| crystal | case | theory | remark | pre-modification mean ICOHP of the back bonds to Mg that survive, at surface O that becomes bonded to 1 added H [eV] | average O-Mg back-bond ICOHP after surface modification (unbroken bonds, surface O with 1 added H) [eV] |
|---|---|---|---|---|---|
| clean (100) surface of MgO following HF adsorption to a coverage of 8.5 molecules/nm² | 1.41 nm² supercell | r2SCAN+rVV10 | a rebuilt layer, which a real surface needn't reach; from a provisional projection | -1.43 | -1.28 |